Simulation summary

Within rev-vdW-DF2//r2SCAN+rVV10, the reaction Ru(tmm)(CO)3 → C7H5O3Ru* + H* (by C-H scission, and then H2O leaves to the gas; Ru(tmm)(CO)3 = tricarbonyl(trimethylenemethane)ruthenium) at a full inhibitor layer of acetic acid (bound by AcOH + OH* → C2H3O2* + H2O; 5.7 per nm²), less one molecule per cell, on wurtzite-type CoO(0001) surface with a bridging OH coverage of 5.7 nm⁻² (model of the native oxide of Co) (1.40 nm² cell) (remark: not checked against measurements; this method nearly closes the oxide's gap) is found to have a reaction energy from the separated reactants to the adsorbed products of 0.45 eV and a ΔE, separated reactants → separated products of 1.17 eV.
Within r2SCAN+rVV10//rev-vdW-DF2, the fragmentation of adsorbed SiH3N(CH3)2 into N(CH3)2 and SiH3 adspecies on Si-terminated Mo5Si3(110) (remark: not checked against measurements) is found to have a surface reaction energy ΔE, each adsorbate in its own cell of -0.83 eV.
Within rev-vdW-DF2//r2SCAN+rVV10, the reaction O-H* + Hf(NMe2)4 → O-Hf(NMe2)3* + HNMe2 (Hf(NMe2)4 = tetrakis(dimethylamido)hafnium) at a full inhibitor layer of (dimethylamino)trimethylsilane (bound by SiMe3(NMe2) + H* → SiC3H9* + C2H7N; 3.4 per nm²) on amorphous InGaZnO4 with 6.9 OH per nm² (1.16 nm² cell) (remark: not checked against measurements; a surface atom is drawn up, over an unknown barrier; one patch of a glass that a learned potential made; the slab has a lower form) is found to have a reaction energy from the separated reactants to the adsorbed products of 1.08 eV and a ΔE, separated reactants → separated products of 0.89 eV.
Within RPBE//rev-vdW-DF2, the reaction Zr(CH2)* → Zr* + CH2* on Si-terminated ZrSi2(021) (axes c < a < b) (remark: this method puts whole depositions too far uphill) is found to have a surface reaction energy ΔE, each adsorbate in its own cell of -0.18 eV.
Within RPBE//rev-vdW-DF2, Si2H6* + F* → SiH3SiH2* + HF* on Si-terminated tetragonal MoSi2(112) (remark: not checked against measurements) is found to have a surface reaction energy ΔE, each adsorbate in its own cell of 0.75 eV.
Within RPBE//r2SCAN+rVV10, the reaction hexyne → C6H9* + H* (by C-H scission, with the H going to the surface's N; hexyne = 3-hexyne) on bare TiN(100) (1.16 nm² cell) (remark: not checked against measurements) is found to have a reaction energy from the separated reactants to the adsorbed products of 1.11 eV.
the transfer of an hfac ligand from adsorbed RhO(hfac) to the Rh(111) surface to leave adsorbed RhO (hfac: hexafluoroacetylacetonate) was studied in optB88-vdW//rev-vdW-DF2 (remark: this method puts whole depositions too far uphill), where its surface reaction energy ΔE, each adsorbate in its own cell equals 0.61 eV.
the reaction RuCl* → Ru* + Cl* on Ru/Si-terminated CsCl-type RuSi(110) was studied in r2SCAN+rVV10//rev-vdW-DF2 (remark: this method puts whole depositions too far uphill), where its surface reaction energy ΔE, each adsorbate in its own cell equals 0.69 eV.
The reaction SiH2Cl* → SiH2* + Cl* (further dissociation; following SiH2Cl2 → SiH2Cl* + Cl*; the grafted Si is bonded to three Ru of the surface) on pristine Ru(0001) surface (1.01 nm² cell) was studied in RPBE//r2SCAN+rVV10 (remark: not checked against measurements; a ligand had already left the adsorbed group, unlike in the equation; the starting fragment isn't quite the equation's), where its E_rxn equals 0.13 eV and its E_rxn to the product, at the best site located equals -0.04 eV.
Within r2SCAN+rVV10//rev-vdW-DF2, the reaction Ti(CH3)Cl3* + Si* → Ti(CH3)Cl2* + SiCl* on Si-terminated C54-TiSi2(111) (remark: this method puts whole depositions too far uphill; the surface itself rearranges; a pose that displaces a surface atom is lower) is found to have a surface reaction energy ΔE, each adsorbate in its own cell of 0.29 eV.
the elementary step CH3CHCH2* + * → CH3CCH2* + H* on RuAl(100) with Al termination was studied in r2SCAN+rVV10//rev-vdW-DF2 (remark: not checked against measurements), where its surface reaction energy ΔE, each adsorbate in its own cell equals 0.53 eV.
The reaction MoO2Cl2 → MoOCl2* + O* at a full inhibitor layer of 1-hexyne (bound by BuCCH → C6H9* + ½ H2; 5.9 per nm²) on pristine Mo(110) (1.54 nm² cell) was studied in rev-vdW-DF2//r2SCAN+rVV10 (remark: not checked against measurements; the inhibitors move aside, over an unknown barrier), where its reaction energy from the separated reactants to the adsorbed products equals -1.08 eV.
the reaction cyclo[C(CH2CH3)(Si)CHCHCHCH]* → (EtCp)* + Si* on Ni/Si-terminated NiSi(111) was studied in r2SCAN+rVV10//rev-vdW-DF2 (remark: not checked against measurements), where its surface reaction energy ΔE, each adsorbate in its own cell equals -0.91 eV.
Within optB88-vdW//rev-vdW-DF2, the Ni(PF3)* → Ni* + PF3* step on silicon-terminated NiSi2(111) (remark: this method puts whole depositions too far uphill) is found to have a surface reaction energy ΔE, each adsorbate in its own cell of 1.00 eV.
The etch step (*N)2(*NH)SiBr + H2O(g) → (*N)2SiBr(OH)···*NH2 (H2O adding across the Si-N back bond (to *NH)) on β-Si3N4(0001) with 6.0 NH2 and 6.0 NH per nm² (1.50 nm² cell) was studied in HSE06-D3(BJ)//r2SCAN+rVV10 with a ωB97M-V cluster correction (remark: not checked against measurements; other bonds change too; the product isn't quite the equation's), where its energy change on forming the product from the separated reactants equals -1.07 eV.
The reaction [C6H6N]* + Ru(tmm)(CO)3 → [C6H6N]Ru(tmm)(CO)2* + CO (Ru(tmm)(CO)3 = tricarbonyl(trimethylenemethane)ruthenium) at a full inhibitor layer of aniline (bound by aniline + OH* → C6H6N* + H2O; 2.3 per nm²) on hydroxylated ZrO2(-111) in the monoclinic phase, with 4.5 bridging OH/nm² (1.33 nm² cell) was studied in rev-vdW-DF2//r2SCAN+rVV10 (remark: not checked against measurements; the separated products may be too high), where its ΔE, separated reactants → separated products equals 1.02 eV.